1. Zr3C2H in P-3m1: DFT-r2SCAN (remark: the magnetic order is undecided) maximum local magnetic moment 0.09 μB, spontaneous magnetization 0.09 T, absolute DOS spin polarization at EF 50 %
2. Sr6YCr(BO3)6 in R-3: DFT-HSE06 (remark: the magnetic order is undecided) maximum local magnetic moment 2.46 μB, spontaneous magnetization 0.09 T, energy by which FM order is favored over the best competing order 0.0 meV per magnetic atom
3. Na7Sr8CaMn8H48 in F222: DFT-r2SCAN (remark: the magnetic order is undecided) maximum local magnetic moment 1.50 μB, spontaneous magnetization 0.22 T, energy by which FM order is favored over the best competing order 2 meV per magnetic atom
4. CuNb2S4 in P3m1: r2SCAN+rVV10 maximum local magnetic moment 0.08 μB, spontaneous magnetization 0.01 T, absolute DOS spin polarization at EF 14 %
5. cobalt metaborate in C2/c: r2SCANh (remark: the magnetic order is undecided) maximum local magnetic moment 2.63 μB, spontaneous magnetization 0.64 T, energy by which FM order is favored over the best competing order 3 meV per magnetic atom
6. GdDyC4 in Cmmm: DFT-r2SCAN (remark: 4f moments left out) maximum local magnetic moment 6.92 μB, spontaneous magnetization 0.00 T, absolute DOS spin polarization at EF 0.00 %, energy by which FM order is favored over the best competing order -16 meV per magnetic atom
7. Ca6RuO8 in Fm-3m: DFT-r2SCAN maximum local magnetic moment 1.18 μB, spontaneous magnetization 0.00 T
8. PuTa2Ru3 in P4/mmm: DFT-r2SCAN maximum local magnetic moment 4.87 μB, spontaneous magnetization 0.00 T, absolute DOS spin polarization at EF 0.00 %, energy by which FM order is favored over the best competing order -21 meV per magnetic atom
9. NiCrTe4 in C2/m: r2SCAN+rVV10 maximum local magnetic moment 2.94 μB, spontaneous magnetization 0.00 T, absolute DOS spin polarization at EF 0.00 %, energy by which FM order is favored over the best competing order -32 meV per magnetic atom
10. Sc3Mg3In2 in R3m: r2SCAN+rVV10 maximum local magnetic moment 0.27 μB, spontaneous magnetization 0.06 T, absolute DOS spin polarization at EF 15 %, energy by which FM order is favored over the best competing order 5 meV per magnetic atom
11. La3VSi6O18 in P1: DFT-r2SCAN (remark: the magnetic order is undecided) maximum local magnetic moment 1.54 μB, spontaneous magnetization 0.06 T, energy by which FM order is favored over the best competing order 0.0 meV per magnetic atom
12. Sc4AuGa3 in Pm: r2SCAN+rVV10 (remark: the magnetic order is undecided) maximum local magnetic moment 0.06 μB, spontaneous magnetization 0.03 T, absolute DOS spin polarization at EF 6 %, energy by which FM order is favored over the best competing order 1 meV per magnetic atom